moly disilicide (space group I4/mmm), structure type C11b, tensile axis [001], superposed hydrostatic tension held at 2 GPa, other stresses relaxed, hydrostatic state taken as zero stress and strain
functional: RPBE
remark: past the first instability in r2SCAN
true tensile stress at 10% strain: 26.7 GPa
true tensile stress at 12.5% strain: 29.5 GPa
true tensile stress at 15% strain: 31.1 GPa
true tensile stress at 17.5% strain: 31.7 GPa
true tensile stress at 20% strain: 31.3 GPa
true tensile stress at 22.5% strain: 30.2 GPa

InGaZnO₄ (amorphous, quench rate = 3 K/ps), O atom (bonded to 2 In, 1 Ga and 1 Zn; to 2 In and 1 Ga without the defect; 2.67 Å from the defect) at interstitial H (charge -1; as a hydroxyl; nearest metals In at 2.5 Å, In at 2.5 Å, In at 2.7 Å, Zn at 2.8 Å and Zn at 2.8 Å)
functional: LAK on r²SCAN geometries
remark: such values missed their lab check; a learned potential made the glass; it may ionize in a larger cell; metals trap two of the electrons, and in HSE06 such forms are almost never as stable as charge +1; includes a lasting rearrangement of the glass
C_Q (e²qQ/h) of ¹⁷O: 3.88 MHz

surface reaction CHOH_ads → COH_ads + H_ads on single-crystal Mo(321)
functional: rev-vdW-DF2
C-H bond length in the transition state (breaking bond): 1.41 Å
magnitude of the imaginary frequency at the transition state in the rigid-slab approximation: 570 cm^-1
Q_ads^TS (Bader, net): -1.01 e
ZPE correction to E_a,fwd: -0.14 eV

Nb (space group Im-3m), Si on Nb's site next to a vacancy of Nb, in the lowest form on its migration path
functional: r2SCAN
remark: the same calculation in PBEsol missed its lab check
lowest principal elastic dipole moment (positive sign: defect expands the lattice): -16.2 eV
second-largest principal component of the elastic dipole tensor (positive if the defect expands the lattice): -16.2 eV
P_1 (elastic dipole principal values ordered P_1 ≥ P_2 ≥ P_3, positive for dilatation of the crystal): -13.1 eV

one layer of pseudomorphic Au on W(110)
functional: r²SCAN+rVV10
remark: the added element's arrangement is assumed
ε_d − E_F of surface-layer Au: -4.29 eV

amorphous Al2O3 with 7.2 OH per nm², C atom (bonded to 3 H and C; C-C 1.48 Å) of intact adsorbed acetone, coverage 0.90 per nm²
functional: HSE06 ΔSCF on r²SCAN+rVV10 geometries
remark: one small patch, and a learned potential made the glass; the surface is metastable, as it has a lower form
C 1s core-level binding energy (CLBE, from the surface's pre-adsorption vacuum level, aligned to one measured peak): 290.80 eV

Ge-terminated Si(001)-(2×1), clean apart from the reaction site, with Ge as the top atomic layer, reaction SnH2* → Sn* + H2(g) (elimination from an adsorbed fragment; the group's H leaves with one of its own H atoms) bridging neighbouring atoms of two dimers in one row (Ge and Ge), 2.36 nm² slab cell
functional: transition-state theory on r²SCAN+rVV10
remark: not checked against measurements; the surface rearranged as it relaxed
log10 k (s⁻¹) for barrier crossing from the initial state of the path, 400 °C: 6.8
log10 k (s⁻¹) for barrier crossing from the initial state of the path, 600 °C: 8.2
log10 k (s⁻¹) for barrier crossing from the initial state of the path, 800 °C: 9.1
log10 k (s⁻¹) for barrier crossing from the initial state of the path, 1000 °C: 9.7

metal–ferroelectric–metal stack (P4mm PbTiO₃ (001) film, TiN (001) electrodes, short-circuited), 17 cation planes thick, ending in TiO2, rock-salt TiN strained to fit the film, abrupt single-domain model, planes counted from the interface that the polarization points away from
functional: r²SCAN+rVV10
remark: not checked against measurements; the electrode is strained by up to 8.1%
Bader charge averaged over the cations in cation plane 1: 2.26 e
Bader charge averaged over the cations in cation plane 2: 1.43 e
Bader charge averaged over the cations in cation plane 3: 2.29 e
Bader charge averaged over the cations in cation plane 4: 1.43 e
Bader charge averaged over the cations in cation plane 5: 2.29 e
Bader charge averaged over the cations in cation plane 6: 1.43 e